First-principles data

Calculations on TaTeS3 [Ama2] with DFT-PBEsol yield a crystallographic density D_x of 5.279 g/cm3, an average nearest-neighbor distance of 2.472 Å, a lattice parameter along the a axis of 6.391 Å, a b of 8.586 Å, a unit-cell parameter c of 9.279 Å and a S–neighbour distance averaged over the 3 closest atoms of 2.515 Å.

With PET-MAD-S 1.6 (machine-learned potential), we obtain for TlInSb4 [P6/mmm] ((2+2) SL) a V/N of 28 Å³/atom.

Calculations on MgFePt2 [Pmmm] with OFR2 yield a net magnetic moment μ of 0.9 μB/atom.

With PET-OMat-S (machine-learned potential), we obtain for Mg2Pd3Au3 [P21/m] ((2+2) SL) an E_f of -0.5 eV atom⁻¹.

Calculations on Ca2Cu2AsSb [Pmma] with DFT-r2SCAN yield a lattice parameter along the a axis of 8.147 Å, a b of 4.297 Å, a unit-cell parameter c of 7.453 Å, a crystallographic density D_x of 5.142 g/cm3, an average nearest-neighbor distance of 2.677 Å and a Ca–neighbour distance averaged over the 12 closest atoms of 3.212 Å.

Calculations on V2Ru4ZnSi [P4/mmm] ((1+1) SL) with DFT-PBEsol yield a V/N of 13 Å³/atom.

Calculations on Ti2TaMoCu2 [P21/m] ((2+2) SL) with EAM (force field) yield a bulk modulus of 125 GPa.

Calculations on Ti2Cu5Ni5 [Pmma] ((2+2) SL) with DFT-PBEsol yield a DOS within ~0.4 eV of E_F of 0.583 states/eV per atom, a G_VRH of 77.48 GPa, a Young's modulus (Voigt–Reuss–Hill average) of 204.1 GPa, a Poisson's ratio (Voigt–Reuss–Hill average) of 0.317, a polycrystalline P-wave velocity of 5.834 km/s and an aggregate shear-wave velocity V_S of 3.018 km/s.

With DFT-HSE06, we obtain for FeCo2Ir2ZnGa2 [P4mm] ((1+1) SL) a DOS within ~0.4 eV of E_F of 0.304 states/eV per atom, a spin polarization near E_F of -21.83 % and a maximum local spin moment of 3.381 Bohr magnetons.

Calculations on V2CoIrNi2Si6 [Pm] ((1+1) SL) with r²SCAN+rVV10 (remark: doubtful: the gap is so narrow that the bands may be inverted) yield an average electron effective mass of 4.39 m0.

With DFT-HSE06, we obtain for Ca2SiGeO6 [R-3m] ((2+2) SL) a crystallographic density D_x of 4.733 g/cm3, an average nearest-neighbor distance of 1.957 Å, a lattice parameter along the a axis of 5.157 Å, a unit-cell parameter c of 25.31 Å, a Si–neighbour distance averaged over the 6 closest atoms of 1.791 Å and a Ge–neighbour distance averaged over the 6 closest atoms of 1.858 Å.

Calculations on ScCu2Ag3 [Imm2] with DFT-r2SCAN yield a V/N of 16 Å³/atom.